Simulation summary

At the r2SCAN level, Li2CeSc2Se6 (space group C2/m) shows a hole effective mass perpendicular to the ab plane of 0.67 mₑ, a hole effective mass along [100] of 1.8 mₑ and a m*_h,b of 2.0 mₑ.

At the r2SCAN+rVV10 level, Bi3CaO4Br3 (space group #107) shows an in-plane (ab) hole effective mass of 3.5 mₑ and a hole effective mass along c of 44 mₑ.

At the r2SCAN level, BiOF (space group #14) shows a m*_h,b of 1.7 mₑ, a hole effective mass at 13° from the a axis of 2.2 mₑ and a hole effective mass m_h* at 13° from the (001) normal of 5.1 mₑ.

At the r2SCAN+rVV10 level, Cd2KCs2Br7 (space group #139) shows an in-plane (ab) hole effective mass of 2.2 mₑ.

According to r2SCAN+rVV10, K2TeI4Cl2 (space group C2/m) has a m*_h,b of 0.70 mₑ, a hole effective mass at 2° from the c axis of 0.91 mₑ and a m* of holes at 2° from the normal to (100) of 25 mₑ.

According to r2SCAN+rVV10, CuRb3S2 (space group #167) has an in-plane (ab) hole effective mass of 13 mₑ and a hole effective mass along c of 15 mₑ.

According to r2SCAN, Ag2PuO4 (space group P2/m) has a m* of holes at 20° from the normal to (100) of 1.1 mₑ, a m*_h,b of 1.8 mₑ and a hole effective mass at 20° from the c axis of 1.8 mₑ.

At the r2SCAN level, SnZn3S2F6 (space group #164) shows an in-plane (ab) hole effective mass of 13 mₑ and a hole effective mass along c of 5.3 mₑ.

According to r2SCAN+rVV10, Cs2KPmCl6 (space group P21/c) has a m*_h,b of 15 mₑ, a hole effective mass m_h* at 6° from the (001) normal of 18 mₑ and a hole effective mass at 6° from the a axis of 28 mₑ.

According to r2SCAN+U+rVV10, Tl2VBrCl5 (space group Imm2) has a m*_h,b of 0.64 mₑ, a hole effective mass along [100] of 4.6 mₑ and a hole effective mass along c of 10 mₑ.

According to r2SCAN+U+rVV10, Ni3Cs8O8 (space group #12) has a m*_h,b of 3.3 mₑ.

At the r2SCAN+rVV10 level, Ac2DyTl3Te6 (space group #12) shows a hole effective mass m_h* at 8° from the (001) normal of 0.24 mₑ and a m_h* perpendicular to that direction of 0.30 mₑ.

At the r2SCAN level, Ba3Y2F12 (space group P4/mbm) shows an in-plane (ab) hole effective mass of 13 mₑ and a hole effective mass along c of 26 mₑ.

According to r2SCAN+rVV10, C15H17F2NO2 (space group P21) has a m*_h,b of 3.5 mₑ and a hole mass m_h at 2 degrees from [10−1] of 30 mₑ.

According to r2SCAN, Cs2Al2O9As2 (space group #2) has a hole mass m_h at 21 degrees from [1−10] of 8.5 mₑ, a hole effective mass along [110] of 13 mₑ and a hole effective mass perpendicular to the ab plane of 28 mₑ.

At the r2SCAN level, MoMg3N3 (space group #63) shows a hole effective mass along c of 0.095 mₑ, a m*_h,b of 1.9 mₑ and a hole effective mass along [100] of 11 mₑ.

At the r2SCAN+rVV10 level, CaSr2Cl6 (space group #136) shows an in-plane (ab) hole effective mass of 2.6 mₑ and a hole effective mass along c of 3.0 mₑ.

According to r2SCAN+rVV10, C3H11ClNOP (space group #2) has a hole effective mass at 20° from the b axis of 11 mₑ, a m* of holes at 21° from the normal to (100) of 23 mₑ and a hole effective mass m_h* at 7° from the (001) normal of 36 mₑ.

At the r2SCAN level, CuCs2F8 (space group #12) shows a m*_h,b of 22 mₑ and a hole mass m_h at 17 degrees from [101] of 24 mₑ.

At the r2SCAN+rVV10 level, CuC10N2H8Cl4 (space group #2) shows a hole mass m_h at 6 degrees from [110] of 25 mₑ and a hole mass m_h at 32 degrees from [1−10] of 32 mₑ.

According to r2SCAN, K3CrC6N6 (space group #14) has a hole effective mass m_h* at 3° from the (001) normal of 22 mₑ and a hole effective mass at 3° from the a axis of 30 mₑ.

At the r2SCAN level, InYLi2S4 (space group #10) shows a m* of holes at 19° from the normal to (100) of 0.61 mₑ, a hole effective mass at 19° from the c axis of 1.5 mₑ and a m*_h,b of 1.7 mₑ.

According to r2SCAN, Cu2BiRbF8 (space group #97) has an in-plane (ab) hole effective mass of 4.9 mₑ.

At the r2SCAN+rVV10 level, Gd2Cl3 (space group #12) shows a hole effective mass at 2° from the a axis of 2.9 mₑ, a m*_h,b of 3.0 mₑ and a hole effective mass m_h* at 2° from the (001) normal of 50 mₑ.

At the r2SCAN+U level, NiMg2O3 (space group #164) shows an in-plane (ab) hole effective mass of 1.8 mₑ and a hole effective mass along c of 11 mₑ.

According to r2SCAN+rVV10, U2ScK3Se6 (space group #12) has a m*_h,b of 1.4 mₑ and a hole effective mass along [100] of 1.4 mₑ.

According to r2SCAN+U, Fe12SrO19 (space group #194) has an in-plane (ab) hole effective mass of 2.0 mₑ.

At the r2SCAN level, In2Na2SiS6 (space group #9) shows a hole mass m_h at 2 degrees from [101] of 1.7 mₑ, a hole mass m_h at 3 degrees from [10−1] of 6.8 mₑ and a m*_h,b of 8.2 mₑ.

At the r2SCAN+U+rVV10 level, CrPb2KBr8 (space group #10) shows a hole effective mass m_h* at 13° from the (001) normal of 0.71 mₑ, a hole effective mass at 13° from the a axis of 1.6 mₑ and a m*_h,b of 5.4 mₑ.

At the r2SCAN+rVV10 level, PuCaCl6 (space group #148) shows an in-plane (ab) hole effective mass of 7.4 mₑ and a hole effective mass along c of 1.7 mₑ.

At the r2SCAN+rVV10 level, CrAlBa2Te5 (space group #36) shows a hole effective mass along [100] of 0.42 mₑ, a hole effective mass along c of 0.65 mₑ and a m*_h,b of 42 mₑ.

At the r2SCAN level, Ta2SrO6 (space group #12) shows a hole effective mass m_h* at 17° from the (001) normal of 1.2 mₑ, a hole effective mass at 17° from the a axis of 1.7 mₑ and a m*_h,b of 13 mₑ.